clean Rh(111) surface, Co atom (bonded to 3 C and Co, and to Rh of the surface) of intact adsorbed dicobalt hexacarbonyl tert-butylacetylene, adsorbed at an areal density of 1.01/nm² by r2SCAN+rVV10 (remark: partly dissociated, with a bond stretched by over 18%; at best metastable, as a reacted form is lower) => minimum Co–C bond length 1.73 Å, Co-C bond length (max) 1.88 Å, bonded Co–Co distance 2.71 Å, d(Co–Rh_surf) 2.59 Å, height h above the top non-H atom of the adsorbate-free slab 2.1 Å